Computed values

compound  symmetry  system  method  remark  result  measured
rhombohedral perovskite potassium metaniobate  -  sodium-on-potassium substitution (NaK), 1 out of 7  DFT-PBEsol  -  ΔE_sub 0.29 eV  -
Co2GeSi  P21  (001) surface, 9.0 Å film  MACE-MPA-0 (machine-learned potential)  -  surface energy γ 1.73 J/m^2  -
sodium lanthanum oxide  I4₁/amd  (110) facet, t_film = 5.1 Å  PBE+D3  -  ionization potential 2.91 eV  -
α-anhydrous magnesium chloride  R3̄m  two-dimensional (2D) nanosheet, 1 ML  PBE+D3(BJ)  -  energy of cleavage 0.20 J/m^2  -
Ag3Cu2AuIn2  Pmm2  -  DFT-PBEsol  -  formation energy from the elements 0.09 eV per atom  -
diiridium phosphide  Fm3̄m  neutral oxygen interstitial defect (Oᵢ), 24-atom supercell, P-rich conditions  DFT-PBE  -  formation energy 1.76 eV  -
CrSi2  I4/mmm  neutral Cr-on-Si antisite, 27-atom cell  DFT-PBE  -  DOS within ~0.4 eV of E_F 0.324 states/eV per atom; spin polarisation of the electronic states near the Fermi level 43.24 %; total magnetization of the cell 2.087 Bohr magnetons; largest local spin magnetic moment μ_spin 2.058 Bohr magnetons  -
ordered Rb₀.₄K₀.₆Cl  C2/m  (010) facet, t_film = 10.7 Å  DFT-PBE  -  computed E_g 4.34 eV  -
elemental iron  I4/mmm  -  PBE+U  -  DOS within ~0.4 eV of E_F 0.611 states/eV per atom; largest local spin magnetic moment μ_spin 2.978 Bohr magnetons  Fe (γ (fcc)): ordered moment 0.7 μB (for Fe, precipitates in fcc copper, 1.5-4.6 K, neutron diffraction)
ordered Sn₀.₅Si₀.₅O₂  Cmmm  (010) facet, t_film = 12.9 Å  DFT-PBE  -  computed E_g 1.52 eV  -
Zn₃Cd₃S₄Se₂  P3m1  bismuth-on-cadmium substitution (BiCd) (site 2 of 3), 1 out of 9  DFT-PBEsol  doubtful: the moment doesn't fit the electron count, so bands are partly filled on this k-mesh  total magnetization of the cell 0.778 Bohr magnetons; largest local spin magnetic moment μ_spin 0.163 Bohr magnetons  -
KHgAs  P63/mmc  neutral K vacancy, 24-atom cell, from the pure elements  DFT-PBEsol  -  formation energy 2.23 eV  -
CsKAgSbCl6  F-43m  -  PET-OMat-S (machine-learned potential)  -  volume per atom 31.2 Å³ per atom  -
cesium potassium telluride CsKTe₃  Cmc2₁  (110) facet, t_film = 20.8 Å  PW91  -  CBM depth below vacuum 3.62 eV  -
ordered Mg₀.₅Zn₀.₅O  -  (110) surface slab, ~8 Å thick ({100} of the parent cubic lattice), outermost Zn replaced by Hg  DFT (LDA)  -  work function Φ 3.59 eV  -
C54 titanium disilicide  Fddd  biaxially strained by -3% in the (010) plane  DFT (LDA)  -  DOS within ~0.4 eV of E_F 0.347 states/eV per atom  -